First-principles data

compound; space group; case; method; remark; result
Na₂Au; #140; (1 0 1)-oriented surface, film 10.9 angstroms in thickness; r²SCAN+SOC; doubtful: it includes the strain energy of another functional's geometry; surface energy per unit area 0.4 J/m^2
ordered MoS₁.₅Se₀.₅; #156; neutral native Mo interstitial, supercell size: 24 atoms, reference: pure elements; r2SCAN meta-GGA; doubtful: it includes the strain energy of another functional's geometry; ΔEf 2.9 eV
NbW₂MoSe₈; #25; neutral W vacancy (site 2 of 2), supercell size: 24 atoms, reference: pure elements; PET-OMat-S (machine-learned potential); doubtful: it includes the strain energy of another functional's geometry; ΔEf 4.4 eV
Al₃Zn; #194; -; SevenNet-0 (machine-learned potential); -; "VRH shear modulus G 13.91 GPa; modulus of elasticity (Hill average) 38.93 GPa; C11 94.88 GPa; C12 61.28 GPa; C13 52.80 GPa; C33 69.98 GPa"
ordered Hf₀.₅Ti₀.₅Si₂; #38; (0 1 0)-oriented surface, film 3.6 angstroms in thickness; DFT (PBEsol); -; work function 4.5 eV
CoFe; #166; (11-20)-oriented surface, film 5.0 angstroms in thickness; DFT (PBE); -; work function 3.4 eV
ordered PtGe₀.₅Si₀.₅; #31; -; DFT-LDA; -; density of states within about 0.2 eV of the Fermi energy 0.235 states/eV per atom
MgCd₄ZnSe₆; #6; neutral Se vacancy (site 2 of 6), cell size N_atoms = 24; HSE06@PBE; -; "calculated largest spacing between adjacent energy levels near the Fermi level 2.115 eV; calculated HOMO-LUMO energy gap ΔEHL 2.115 eV"
Sr₂ZnTeO₆; #225; -; DFT (PBEsol); -; formation energy from the elements -2.1 eV per atom
TlBiSeTe; #160; (11-20)-oriented surface, film 8.7 angstroms in thickness; DFT-LDA; -; "mean nearest-neighbour (NN) spacing 2.832 angstrom; separation of the film's two opposite outermost atomic planes 6.534 angstrom; smallest interatomic separation 2.699 angstrom"
O1-NiO₂; -; 2D sheet, layer count 2; DFT-LDA; -; IP 8.1 eV
Li₂BaSi; #59; (1 0 0)-oriented surface, film 7.0 angstroms in thickness; DFT (PBE); -; "mean nearest-neighbour (NN) spacing 2.792 angstrom; separation of the film's two opposite outermost atomic planes 4.971 angstrom; smallest interatomic separation 2.555 angstrom"